GGA-PBE predicts that Sr2SbNbO6 (P4/mmm) has a density of 5.491 g/cm³, a mean distance to the nearest neighbour of 2.221 Å, a lattice constant a of 4.186 Å, a lattice constant c of 8.386 Å and a mean distance from the Sb site to its 6 nearest neighbours of 2.144 Å.

GGA-PBE gives rock-salt NbC (No. 225) a density of 7.713 g/cm³, a mean distance to the nearest neighbour of 2.244 Å, a lattice constant a of 4.487 Å and a mean distance from the Nb site to its 6 nearest neighbours of 2.244 Å. Measurements on it find a density of 7.82 g/cm³ (face-centred cubic) and a = 4.47 Å (fcc, 298 K).

PBE+D3(BJ) predicts that In4Te2SeS (No. 156) (remark: doubtful) has a density of 5.486 g/cm³.

LDA predicts that CaFCl (No. 216) has a density of 2.865 g/cm³, a mean distance to the nearest neighbour of 2.611 Å, a lattice constant a of 6.029 Å and a mean distance from the Ca site to its 8 nearest neighbours of 2.611 Å.

r²SCAN+D3(BJ) predicts that AlSe (No. 12) has a density of 3.358 g/cm³, a mean distance to the nearest neighbour of 2.449 Å, a lattice constant a of 10.13 Å, a lattice constant b of 3.752 Å, a lattice constant c of 5.730 Å and a β of the conventional cell of 105.8 °.

GGA-PBEsol predicts that Ti2NO (No. 166) has a density of 5.492 g/cm³, a mean distance to the nearest neighbour of 2.083 Å, a lattice constant a of 2.987 Å, a lattice constant c of 14.76 Å and a mean distance from the Ti site to its 6 nearest neighbours of 2.121 Å.

GGA-PBEsol predicts that Li2VNbS6 (No. 148) has a density of 3.388 g/cm³, a mean distance to the nearest neighbour of 2.352 Å, a lattice constant a of 6.118 Å, a lattice constant c of 15.88 Å and a mean distance from the V site to its 6 nearest neighbours of 2.312 Å.

rev-vdW-DF2 gives SbB3N4 (No. 25) a density of 3.272 g/cm³, a mean distance to the nearest neighbour of 1.486 Å, a lattice constant a of 2.641 Å, a lattice constant b of 6.528 Å, a lattice constant c of 6.189 Å and a mean distance from the Sb site to its 3 nearest neighbours of 2.254 Å.